[MACE-MPA-0 (machine-learned potential)] hexagonal Mg3IrGa3Ge2 (P-62m): bulk modulus K = 69 GPa
[MACE-MPA-0 (machine-learned potential)] monoclinic MgCd3Zn2Te3Se3 (Cm): bulk modulus K = 40 GPa
[MACE-MPA-0 (machine-learned potential)] tetragonal MgNi2Ga (P4/mmm): bulk modulus K = 109 GPa
[PBEsol] rhombohedral PtNi3 (R-3m): bulk modulus K = 238 GPa
[EAM (force field)] orthorhombic Ta3W2Mo3 (Immm): bulk modulus K = 236 GPa
[PBEsol] monoclinic Ta2V2C3 (C2/m): bulk modulus K = 252 GPa
[PET-OMat-S (machine-learned potential)] tetragonal Ni4CuAl3 (P4/mmm): bulk modulus K = 162 GPa
[Stillinger-Weber (force field)] monoclinic ordered Cd0.125Hg0.125Zn0.75Te0.125Se0.875 (Cm): bulk modulus K = 66 GPa
[PBEsol] monoclinic Ba2Zr3O8 (C2/m): bulk modulus K = 109 GPa
[SevenNet-l3i5 (machine-learned potential)] monoclinic ordered Mg0.2Zn0.8Se0.2Te0.1S0.7 (Pm): bulk modulus K = 60 GPa
[PBEsol] trigonal Y3PSe2 (P-3m1): bulk modulus K = 87 GPa
[PBEsol] tetragonal La3ScCo4Ge2Si2 (I4mm) (remark: doubtful: it relaxed to a cell whose proportions differ from the given one's by over 8%): bulk modulus K = 70 GPa
[PBEsol] monoclinic Sr2ScZrO6 (P21/c): bulk modulus K = 138 GPa
[GFN1-xTB (tight binding)] monoclinic Si5Ge2CSn2 (Cm): bulk modulus K = 88 GPa
[PET-OMAD-S (machine-learned potential)] orthorhombic Ir3PtB8 (Fmm2): bulk modulus K = 276 GPa
[PBEsol] rhombohedral Ta2CrMn3 (R-3m): bulk modulus K = 249 GPa
[PBEsol] tetragonal Fe5Ga2Si (I4/mmm): bulk modulus K = 235 GPa
[SevenNet-0 (machine-learned potential)] rhombohedral Ag2GaAl4 (R-3m): bulk modulus K = 77 GPa
[PBEsol] monoclinic Na2ScSbSe3S (Pm): bulk modulus K = 44 GPa
[PBEsol] tetragonal PdCo2Ge2 (P4/mbm): bulk modulus K = 200 GPa
[PET-OMat-S (machine-learned potential)] La4PdAg3 (P4/mmm): bulk modulus K = 52 GPa
[MACE-MPA-0 (machine-learned potential)] monoclinic Ti8C2N (C2/m): bulk modulus K = 156 GPa
[PBEsol] rhombohedral Sr3Zn3Si2Ge (R32): bulk modulus K = 54 GPa
[r2SCAN] monoclinic ordered MoAs0.75P0.25 (Pm): bulk modulus K = 184 GPa